DFT results

Formula; Symmetry; System; Method; Density of states N(E) averaged over approximately E_F ± 0.2 eV [states/eV per atom]; Strain energy [meV/atom]; Mean in-plane stress (negative in compression) [GPa]
WV4Ti; F-43m; (001) biaxial strain, ε = -1%; HSE06; 1.177; 1.056; -2.228